Simulation summary

trigonal RuPbTeO₆ (No. 149), under biaxial strain of +2% in the (0001) plane; r²SCAN; maximum site-projected spin moment 1.289 μB; energy relative to the unstrained structure 9.935 meV per atom; direction-averaged in-plane stress σip (positive for tension) 5.548 GPa
rhombohedral Mn₅Mg₂STe₆ (No. 160); HSE (remark: not the ground state); maximum site-projected spin moment 4.691 μB
monoclinic RuRb₄O₄ (No. 12); SCAN+rVV10; maximum site-projected spin moment 1.333 μB
orthorhombic Mn₂Fr₂BrCl₅ (No. 38); LDA+U (remark: not the ground state); maximum site-projected spin moment 4.598 μB
CsOsF6 (R-3); vdW-DF-cx; maximum site-projected spin moment 2.166 μB
HfV3S3Se5 (P3m1); HISS; maximum site-projected spin moment 1.761 μB
Ba2V3O9 (P21), +1% biaxial strain in the (001) plane; BEEF-vdW; maximum site-projected spin moment 0.937 μB
trigonal WVSe₃Te (No. 156); r²SCAN+D3(BJ); maximum site-projected spin moment 1.055 μB
hexagonal PuCl₃ (plutonium trichloride) (No. 176), under biaxial strain of +1.5% in the (0001) plane; BLYP+U; maximum site-projected spin moment 5.121 μB
monoclinic CdMnFr₂BrCl₅ (No. 8); PBEsol+SOC; maximum site-projected spin moment 4.425 μB; maximum absolute m_orb over all atomic sites 0.004 μB
trigonal FeMn₂C₆As₆ (No. 162); r²SCAN; maximum site-projected spin moment 4.303 μB
PdNiF6 (R-3), +2.25% shear strain between [0001] and [11-20]; WC; maximum site-projected spin moment 1.563 μB; energy relative to the unstrained structure 1.071 meV per atom; shear stress 1.326 GPa